Simulation summary

Experiment gives unstrained HfS2 (hexagonal, P-3m1) a density of 6.03 g/cm³ (theoretical density). With HSE06+D3, we obtain for HfS2 (space group R-3m) (-0.5% uniaxial strain along [0001]) a unit-cell edge length a of 3.618 Å, a lattice constant c of 18.32 Å, a mass density of 5.818 g/cm3, an average nearest-neighbor distance of 2.532 Å, a minimum distance from S to its nearest neighbors of 2.532 Å and a maximum first-shell bond length around sulfur of 2.532 Å.
Calculations on Ti6N (space group P-31m) with r²SCAN yield a unit-cell edge length a of 5.115 Å, a lattice constant c of 4.752 Å, a mass density of 4.646 g/cm3 and an average nearest-neighbor distance of 2.075 Å.
With r²SCAN, we obtain for HgZnSTe (space group I212121) (+1.5% uniaxial strain along [001]) a unit-cell edge length a of 5.887 Å, a length of lattice vector b of 5.956 Å, a lattice constant c of 12.31 Å, a mass density of 6.548 g/cm3, an average nearest-neighbor distance of 2.498 Å and a minimum distance from S to its nearest neighbors of 2.347 Å.
With r²SCAN, we obtain for Li2TlGaSe4 (space group I-4) a unit-cell edge length a of 5.943 Å, a lattice constant c of 11.47 Å, a mass density of 4.950 g/cm3 and an average nearest-neighbor distance of 2.480 Å.
With r²SCAN, we obtain for In3Ga2P2Sb3 (space group C2) (biaxial ε∥ = +1.6%, (010) plane) a unit-cell edge length a of 13.87 Å, a length of lattice vector b of 6.034 Å, a lattice constant c of 9.761 Å, a mass density of 5.213 g/cm3, an average nearest-neighbor distance of 2.530 Å and a minimum distance from Sb to its nearest neighbors of 2.660 Å.
With r²SCAN, we obtain for GeSi7 (space group P-4m2) a unit-cell edge length a of 3.867 Å, a lattice constant c of 10.91 Å, a mass density of 2.739 g/cm3, an average nearest-neighbor distance of 2.362 Å, a minimum distance from Si to its nearest neighbors of 2.356 Å and a maximum first-shell bond length around silicon of 2.389 Å.
With r²SCAN, we obtain for MgSiSe3 (space group R-3) a unit-cell edge length a of 6.399 Å, a lattice constant c of 18.00 Å, a mass density of 4.518 g/cm3 and an average nearest-neighbor distance of 2.502 Å.
Calculations on Nb5Ge (space group P2/m) with r²SCAN yield a unit-cell edge length a of 4.430 Å, a length of lattice vector b of 3.471 Å, a lattice constant c of 7.166 Å, a mass density of 8.511 g/cm3, an average nearest-neighbor distance of 2.801 Å and a Ge–neighbour distance averaged over the 14 closest atoms of 3.005 Å.
Calculations on InAl5As6 (space group R3) with r²SCAN yield a unit-cell edge length a of 7.018 Å, a lattice constant c of 20.00 Å, a mass density of 4.084 g/cm3 and an average nearest-neighbor distance of 2.468 Å.
With r²SCAN, we obtain for CaSe2 (space group I4/mcm) a unit-cell edge length a of 6.267 Å, a lattice constant c of 7.531 Å, a mass density of 4.446 g/cm3 and an average nearest-neighbor distance of 2.627 Å.
Calculations on NbNi5 (space group Cmmm) with r²SCAN yield a unit-cell edge length a of 3.598 Å, a length of lattice vector b of 10.60 Å, a lattice constant c of 3.622 Å, a mass density of 9.290 g/cm3 and an average nearest-neighbor distance of 2.492 Å.
With r²SCAN, we obtain for Ba2IrCu (space group R3m) (biaxial ε∥ = +0.75%, (0001) plane) a unit-cell edge length a of 4.422 Å, a lattice constant c of 25.38 Å, a mass density of 6.149 g/cm3, an average nearest-neighbor distance of 2.900 Å, a minimum distance from Cu to its nearest neighbors of 2.553 Å and a maximum first-shell bond length around copper of 2.553 Å.
Calculations on Si5CGe4 (space group R3m) (-2% [0001] uniaxial strain) with r²SCAN yield a unit-cell edge length a of 3.790 Å, a lattice constant c of 45.44 Å, a mass density of 3.904 g/cm3, an average nearest-neighbor distance of 2.239 Å, a minimum distance from Ge to its nearest neighbors of 2.335 Å and a maximum first-shell bond length around germanium of 2.361 Å.
With PBEsol, we obtain for WMoO4 (space group Imm2) a unit-cell edge length a of 4.057 Å, a length of lattice vector b of 5.987 Å, a mass density of 5.645 g/cm3 and an average nearest-neighbor distance of 1.887 Å.
Calculations on HgBi2 (space group P-3m1) with r²SCAN yield a unit-cell edge length a of 4.523 Å, a mass density of 10.12 g/cm3, an average nearest-neighbor distance of 3.167 Å and a Bi–neighbour distance averaged over the 6 closest atoms of 3.203 Å.
Calculations on K2HgSiSe4 (space group I-42m) with HSE06 yield a unit-cell edge length a of 8.101 Å, a lattice constant c of 6.857 Å, a mass density of 4.597 g/cm3 and an average nearest-neighbor distance of 2.616 Å.